Simulation summary

Formula & Space group & System & Theory & Remark & Result \\
\hline
HfGa2 & I4_1/amd, #141 & electrons & r²SCAN + spin-orbit coupling & The undoped crystal's own electrons and holes change the coefficient by 10 μV/K or more up to 10²¹ per cm³ at 300 K, up to 10²¹ at 600 K and up to 10²¹ at 900 K, and the second set's often at heavier doping and lower temperature too. Those values, of which some even have their sign reversed, hang on the overlap, and on giving electrons and holes the same relaxation time. HSE06 gives these bands no gap & thermoelectric power at 900 K and a carrier density of 1e+18 cm⁻³ 12 uV/K; thermoelectric power at 900 K and a carrier density of 1e+19 cm⁻³ 12 uV/K; thermoelectric power at 900 K and a carrier density of 1e+20 cm⁻³ 13 uV/K; thermoelectric power at 900 K and a carrier density of 1e+21 cm⁻³ 15 uV/K \\
β-Ca3Al2N4 & - & electrons & HSE06 + spin-orbit coupling & - & thermoelectric power at 900 K and a carrier density of 1e+18 cm⁻³ -666 uV/K; thermoelectric power at 900 K and a carrier density of 1e+19 cm⁻³ -469 uV/K; thermoelectric power at 900 K and a carrier density of 1e+20 cm⁻³ -274 uV/K; thermoelectric power at 900 K and a carrier density of 1e+21 cm⁻³ -110 uV/K \\
orthorhombic SiS2 & Ibam & electrons & r²SCAN + spin-orbit coupling & - & thermoelectric power at 900 K and a carrier density of 1e+18 cm⁻³ -677 uV/K; thermoelectric power at 900 K and a carrier density of 1e+19 cm⁻³ -478 uV/K; thermoelectric power at 900 K and a carrier density of 1e+20 cm⁻³ -283 uV/K; thermoelectric power at 900 K and a carrier density of 1e+21 cm⁻³ -111 uV/K \\
MgZn2O3 & Cc, #9 & holes & r²SCAN + spin-orbit coupling & - & thermoelectric power at 900 K and a carrier density of 1e+18 cm⁻³ 845 uV/K; thermoelectric power at 900 K and a carrier density of 1e+19 cm⁻³ 647 uV/K; thermoelectric power at 900 K and a carrier density of 1e+20 cm⁻³ 449 uV/K; thermoelectric power at 900 K and a carrier density of 1e+21 cm⁻³ 253 uV/K \\
Rb2Hg2PdCl8 & C2/m, #12 & electrons & HSE06 + spin-orbit coupling & - & thermoelectric power at 900 K and a carrier density of 1e+18 cm⁻³ -741 uV/K; thermoelectric power at 900 K and a carrier density of 1e+19 cm⁻³ -543 uV/K; thermoelectric power at 900 K and a carrier density of 1e+20 cm⁻³ -344 uV/K; thermoelectric power at 900 K and a carrier density of 1e+21 cm⁻³ -136 uV/K \\
CdBeSe2 & Cm & holes & HSE06 + spin-orbit coupling & - & thermoelectric power at 900 K and a carrier density of 1e+18 cm⁻³ 633 uV/K; thermoelectric power at 900 K and a carrier density of 1e+19 cm⁻³ 436 uV/K; thermoelectric power at 900 K and a carrier density of 1e+20 cm⁻³ 248 uV/K; thermoelectric power at 900 K and a carrier density of 1e+21 cm⁻³ 100 uV/K \\
monoclinic HfO2 & - & holes & r²SCAN + spin-orbit coupling & - & thermoelectric power at 900 K and a carrier density of 1e+18 cm⁻³ 793 uV/K; thermoelectric power at 900 K and a carrier density of 1e+19 cm⁻³ 594 uV/K; thermoelectric power at 900 K and a carrier density of 1e+20 cm⁻³ 396 uV/K; thermoelectric power at 900 K and a carrier density of 1e+21 cm⁻³ 200 uV/K \\
KIn3Cr2O8(OH)6 & R-3m, #166 & holes & r²SCAN + spin-orbit coupling & - & thermoelectric power at 900 K and a carrier density of 1e+18 cm⁻³ 714 uV/K; thermoelectric power at 900 K and a carrier density of 1e+19 cm⁻³ 516 uV/K; thermoelectric power at 900 K and a carrier density of 1e+20 cm⁻³ 319 uV/K; thermoelectric power at 900 K and a carrier density of 1e+21 cm⁻³ 138 uV/K \\
Sr4Al6CrO16 & I-4m2, #119 & holes & r²SCAN + spin-orbit coupling & - & thermoelectric power at 900 K and a carrier density of 1e+18 cm⁻³ 709 uV/K; thermoelectric power at 900 K and a carrier density of 1e+19 cm⁻³ 511 uV/K; thermoelectric power at 900 K and a carrier density of 1e+20 cm⁻³ 314 uV/K; thermoelectric power at 900 K and a carrier density of 1e+21 cm⁻³ 125 uV/K \\
Ag2HgSnTeSe3 & Cm, #8 & holes & r²SCAN + spin-orbit coupling & The undoped crystal's own electrons and holes change the coefficient by 10 μV/K or more up to 10¹⁹ per cm³ at 300 K, up to 10²⁰ at 600 K and up to 10²⁰ at 900 K, and the second set's often at heavier doping and lower temperature too. Those values, of which some even have their sign reversed, hang on the gap, and on giving electrons and holes the same relaxation time. r2SCAN can close a real gap. HSE06 gives these bands a gap of 0.23 eV & thermoelectric power at 900 K and a carrier density of 1e+18 cm⁻³ -44 uV/K; thermoelectric power at 900 K and a carrier density of 1e+19 cm⁻³ -15 uV/K; thermoelectric power at 900 K and a carrier density of 1e+20 cm⁻³ 170 uV/K; thermoelectric power at 900 K and a carrier density of 1e+21 cm⁻³ 127 uV/K \\
La3Cu3Sb4 & I-43d, #220 & electrons & HSE06 + spin-orbit coupling & - & thermoelectric power at 900 K and a carrier density of 1e+18 cm⁻³ -134 uV/K; thermoelectric power at 900 K and a carrier density of 1e+19 cm⁻³ -221 uV/K; thermoelectric power at 900 K and a carrier density of 1e+20 cm⁻³ -152 uV/K \\
BeZnGe2As4 & I-42m, #121 & holes & HSE06 + spin-orbit coupling & - & thermoelectric power at 900 K and a carrier density of 1e+18 cm⁻³ -73 uV/K; thermoelectric power at 900 K and a carrier density of 1e+19 cm⁻³ 288 uV/K; thermoelectric power at 900 K and a carrier density of 1e+20 cm⁻³ 233 uV/K; thermoelectric power at 900 K and a carrier density of 1e+21 cm⁻³ 100 uV/K \\